Computed values

r2SCAN run on Ni5Fe4Y2La (#5) finished: E_form = -0.15 eV atom⁻¹
r2SCAN run on Mg2Al3GaO8 (R-3m) finished: E_form = -3.09 eV atom⁻¹
SevenNet-l3i5+D3(BJ) (machine-learned potential) run on Cd2Cu4Si2Te5S3 (#1) finished: E_form = -0.25 eV atom⁻¹
LDA run on Ag2ZnY3 (#164) (remark: doubtful: it includes the strain energy of another functional's geometry) finished: E_form = -0.34 eV atom⁻¹
LDA run on YI3 (R-3) (remark: doubtful: it includes the strain energy of another functional's geometry) finished: E_form = -1.80 eV atom⁻¹ [observed: formation enthalpy = -143.2 kcal/mol (298 K)]
r2SCAN run on Ca2BiSbO7 (Imma) finished: E_form = -2.13 eV atom⁻¹
MS1 run on K2SCl4Br2 (#87) (remark: doubtful: it includes the strain energy of another functional's geometry) finished: E_form = -0.94 eV atom⁻¹
MACE-MPA-0 (machine-learned potential) run on Ti6HfSc (#38) finished: E_form = 0.05 eV atom⁻¹
HSE06 run on Cs8K2Cu2O4TeS (I4/mmm) finished: E_form = -1.05 eV atom⁻¹
r2SCAN run on LiK2Sb (#63) finished: E_form = -0.62 eV atom⁻¹
PBEsol run on Co2RuGeSi2 (#99) finished: E_form = -0.42 eV atom⁻¹
PET-MAD-S 1.6 (machine-learned potential) run on PtCu6 (R-3m) finished: E_form = -0.03 eV atom⁻¹
PET-OMat-S (machine-learned potential) run on Y3Sc5C2N2S4 (Cm) finished: E_form = -1.62 eV atom⁻¹
r²SCAN+SOC run on Zn4Pd2Ba3 (#12) finished: E_form = -0.41 eV atom⁻¹
PBEsol run on Sc5Sb3S (P63/mcm) finished: E_form = -1.24 eV atom⁻¹
r²SCAN+D3(BJ) run on ReSnS3Se (#12) finished: E_form = -0.29 eV atom⁻¹
SOGGA run on NiIr4W5 (#123) (remark: doubtful: it includes the strain energy of another functional's geometry) finished: E_form = -0.21 eV atom⁻¹
r2SCAN run on CoFeTi2Sb2 (#160) (remark: doubtful) finished: E_form = -0.49 eV atom⁻¹
LAK run on In3AlSb2As2 (Amm2) (remark: doubtful: it includes the strain energy of another functional's geometry) finished: E_form = -0.33 eV atom⁻¹
PET-OMat-S (machine-learned potential) run on GaAuTe2 (#122) finished: E_form = -0.24 eV atom⁻¹
r2SCAN run on LiCa4Sc3 (Cmmm) finished: E_form = 0.26 eV atom⁻¹
HSE06 run on Al2Ru3TaTi4 (#99) (remark: doubtful: it includes the strain energy of another functional's geometry) finished: E_form = -0.60 eV atom⁻¹
SevenNet-l3i5 (machine-learned potential) run on Cu4Ag3Co (#160) finished: E_form = 0.15 eV atom⁻¹
optB88-vdW run on Ru4NbHf5 (#123) (remark: doubtful: it includes the strain energy of another functional's geometry) finished: E_form = -0.67 eV atom⁻¹
r2SCAN run on MnTi4Te4 (#87) (remark: doubtful: it includes the strain energy of another functional's geometry) finished: E_form = -0.67 eV atom⁻¹
PET-OMat-S (machine-learned potential) run on ZnIr2Hf (#225) finished: E_form = -0.73 eV atom⁻¹
HSE06 run on Y6AsSb5 (#12) (remark: doubtful: it includes the strain energy of another functional's geometry) finished: E_form = -1.46 eV atom⁻¹
HSE06 run on ZnAgYLa (#216) (remark: doubtful: it includes the strain energy of another functional's geometry) finished: E_form = -0.32 eV atom⁻¹
PET-MAD-S 1.6+D3(BJ) (machine-learned potential) run on Lu2YFr3S6 (#12) finished: E_form = -2.10 eV atom⁻¹
PET-MAD-S 1.6 (machine-learned potential) run on hP6-WB2 finished: E_form = -0.44 eV atom⁻¹
PBEsol run on Zr4N5 (#87) finished: E_form = -1.70 eV atom⁻¹
PBEsol run on Pt3TiHf (#63) finished: E_form = -1.01 eV atom⁻¹